Simulation summary

[r2SCAN on HSE06 geometries] ferroelectric orthorhombic hafnium oxide, (Si_Hf–Ti_Hf) defect complex, charge -3, spin 3/2, about C1 symmetry, nucleus: Ti with 7 O at 2.19 to 2.40 Å, part of the defect and with the most spin (remark: transition-metal guests' couplings missed their lab check; a state with opposed spins is lower; the ground state is unsure; much of the isotropic part may be the PAW potential's error; the electron may be partly the host's own; the orbital term is left out, and may be large; in a test radical the isotropic part was over 25% off the all-electron value): A_iso(⁴⁷Ti) = 13.4 MHz
[r2SCAN on HSE06 geometries] tetragonal strontium titanate, Ru_Ti, charge 0, spin 1, about C1 symmetry, nucleus: Ti with 6 O at 1.87 to 2.04 Å, 3.92 Å from the atom with the most spin (remark: hardly checked against measurements for such a metal; some of the distortion may be the host's own; in a test radical the isotropic part was over 25% off the all-electron value): A_iso(⁴⁷Ti) = 1.02 MHz, A_dip(⁴⁷Ti) (A∥ = A_iso + 2A_dip) = -0.08 MHz
[DD-PBE0 on HSE06 geometries] rutile TiO2 in P42/mnm, Al on Ti's site next to Ga on Ti's site, charge -1, spin 1/2, about C1 symmetry, nucleus: Ti with 6 O at 1.88 to 2.01 Å, 4.52 Å from the atom with the most spin (remark: this charge is never the stable one): A_iso(⁴⁷Ti) = -0.23 MHz, A_dip(⁴⁷Ti) (A∥ = A_iso + 2A_dip) = -0.18 MHz, ⁴⁷Ti QCC = -20.3 MHz, net unpaired spin inside the atomic Voronoi polyhedron = 0.000 electrons
[PBEsol on HSE06 geometries] cubic indium oxide, (N_O–Ti_In) defect complex, charge +3, spin 1/2, on the In site with 6 O at a mean 2.19 Å, about C1 symmetry, nucleus: Ti with 5 O at 1.94 to 2.00 Å and 1 N at 1.97 Å, part of the defect, 1.97 Å from the atom with the most spin (remark: transition-metal guests' couplings missed their lab check): A_iso(⁴⁷Ti) = 3.24 MHz, A_dip(⁴⁷Ti) (A∥ = A_iso + 2A_dip) = 0.37 MHz
[DD-PBE0 on HSE06 geometries] beta-silicon nitride in P6₃/m, (C_Si–Ti_Si) defect complex, charge +1, spin 1/2, about C1 symmetry, nucleus: Ti with 4 N at 1.85 to 1.97 Å, part of the defect, 3.33 Å from the atom with the most spin (remark: transition-metal guests' couplings missed their lab check): A_iso(⁴⁷Ti) = 0.65 MHz, A_dip(⁴⁷Ti) (A∥ = A_iso + 2A_dip) = 0.09 MHz